ilmenite-type ZnTiO3 (R-3), Be_Zn defect, 1-in-8 replacement by DFT (PBEsol) => computed largest Eg near the Fermi energy 2.978 eV, computed HOMO-LUMO energy gap ΔEHL 2.978 eV [experiment: undoped ZnTiO3 (R-3): band gap 3.1 eV]
YPd3AuB (P-31m), neutral v_B defect, relative to the pure elements, supercell of 36 atoms by DFT (PBEsol) => formation enthalpy 0.4 eV
Cd2OS (I-42d) by DFT-LDA => volume 19 A^3/atom
Hf2NbC3(001) surface (I4/mmm), 13.6 Å thick film by r2SCAN meta-GGA => computed bandgap energy 0.0 eV
FePt2Ni6(100) surface (C2/m), 7.7 Å thick film by PET-OMat-S (machine-learned potential) => surface energy σ 2.3 J/m^2
Y2Al3Si2(001) surface (C2/m), 6.4 Å thick film by HSE06 hybrid DFT => N(E) within ~0.2 eV of EF 0.226 states/eV per atom
Rh3Pt (I4/mmm) by HISS => N(E) within ~0.2 eV of EF 0.901 states/eV per atom, mean Fermi velocity ⟨vF⟩ 5.643 10⁵ m/s
MnGa2S3Te (P1) by DFT (PBEsol) => largest single-site spin moment (m_max) 4.086 Bohr magnetons
WRu4Al3 (I4/mmm) by SOGGA => N(E) within ~0.4 eV of EF 0.386 states/eV per atom
Ta5W2VC8 (Cm), neutral Va_C defect (next to 6 Ta), relative to the pure elements, supercell of 48 atoms by DFT (PBEsol) => formation enthalpy 0.5 eV
V7W6 (R-3m), (10-11) surface, 4.2 Å film by r2SCAN meta-GGA => work function 4.3 eV
NbFeP (Pnma), (010) surface, 5.3 Å film by DFT-LDA => N(E) within ~0.2 eV of EF 1.085 states/eV per atom, electron spin polarization in an energy window around EF -8.63 %, largest single-site spin moment (m_max) 0.803 Bohr magnetons